{"compound": "12-formula-unit cell of α-PbO₂-phase TiO₂ containing 4 Zn and 8 Ta in place of Ti atoms", "system": "lowest in energy of the arrangements tried, relaxed to σ_ij = 0, P1̄ space group", "method": "r2SCAN+rVV10", "remark": "not checked against measurements; the α-PbO2-type cell's phonons weren't tested", "shortest unit-cell edge [Å]": 4.692, "intermediate unit-cell length [Å]": 5.059, "longest cell parameter [Å]": 5.690, "V_cell/Z [Å^3]": 33.76, "largest displacement magnitude u_max from ideal positions [Å]": 0.16}